Calculated properties

1. PtS2, sheet: r²SCAN EA 4.59 eV
2. gallium(II) sulfide, two-dimensional (2D) nanosheet, at the lattice parameters of GaSe: LDA EA 4.60 eV
3. PbSnO2, sheet, +0.8% biaxial strain in its plane: PBE0@PBE EA 1.68 eV
4. In4Ga2Se5S, sheet: PBE0@PBE (remark: doubtful) EA 3.63 eV
5. NbSeSCl2, two-dimensional (2D) nanosheet: PBE0@PBE EA 2.89 eV
6. Mo2S3Se, two-dimensional (2D) nanosheet, both in-plane lattice constants changed by +2.4%: r²SCAN (remark: doubtful) EA 4.87 eV
7. Al3TeSeS, sheet: LDA EA 4.10 eV
8. W2SSe3, two-dimensional (2D) nanosheet: LDA (remark: doubtful) EA 3.66 eV
9. tin selenide, two-dimensional (2D) nanosheet, both in-plane lattice constants changed by +1.5%: PW91 EA 3.74 eV
10. GeP, sheet: PBEsol EA 4.04 eV
11. germanium selenide, two-dimensional (2D) nanosheet, εyy = +2%, other strain components zero, y in-plane and ⊥ shortest lattice vector: LDA EA 3.66 eV
12. CIPSe, two-dimensional (2D) nanosheet: r²SCAN EA 4.27 eV
13. silver bromide, two-dimensional (2D) nanosheet: r2SCAN+D3(BJ) EA 4.39 eV
14. SnGeSSe, two-dimensional (2D) nanosheet: HSE06@PBE (remark: doubtful: the k-points may have missed a band edge, or a crossing of bands) EA 3.47 eV
15. boron nitride, two-dimensional (2D) nanosheet, both in-plane lattice constants changed by +0.75%: PBEsol EA 1.34 eV
16. copper(II) fluoride, two-dimensional (2D) nanosheet: r²SCAN EA 6.48 eV
17. WMoSe2Te2, two-dimensional (2D) nanosheet: HSE03 (remark: doubtful) EA 4.55 eV
18. CdI2, sheet, +1.5% biaxial strain in its plane: PBEsol+D3 EA 3.62 eV
19. W2MoS4Se2, two-dimensional (2D) nanosheet, both in-plane lattice constants changed by +1.5%: r²SCAN (remark: doubtful) EA 4.35 eV
20. ZrSnS4, two-dimensional (2D) nanosheet: rVV10 EA 6.43 eV
21. SrPbPBr, two-dimensional (2D) nanosheet: PBE+D3 (remark: doubtful) EA 4.77 eV
22. Cu2WS2Se2, two-dimensional (2D) nanosheet: PW91 (remark: doubtful) EA 4.04 eV
23. WMoS4, sheet, -1.5% biaxial strain in its plane: PBE EA 3.95 eV
24. hafnium disulfide, two-dimensional (2D) nanosheet, uniaxial strain εxx = +1%, x ∥ shortest lattice vector: HSEsol EA 4.95 eV
25. HfZrSiGeTe8, sheet: PBE EA 3.97 eV
26. lead(II) oxide, two-dimensional (2D) nanosheet, at the lattice parameters of SnO: HSE03 EA 1.64 eV
27. MoSSe, two-dimensional (2D) nanosheet, both in-plane lattice constants changed by +1.5%: HSE06@PBE EA 3.97 eV
28. antimony trisulfide, two-dimensional (2D) nanosheet: PBE EA 4.41 eV
29. Ga4TeSeS2, two-dimensional (2D) nanosheet: PBE+D3(BJ) (remark: doubtful) EA 3.74 eV
30. AsSbSeTe2, two-dimensional (2D) nanosheet: HSE06 EA 4.20 eV
31. Bi2BrICl4, two-dimensional (2D) nanosheet: PBE (remark: doubtful) EA 4.19 eV
32. bismuth chloride, two-dimensional (2D) nanosheet, -1.6% in-plane uniaxial strain perpendicular to the shortest lattice vector: revPBE EA 4.26 eV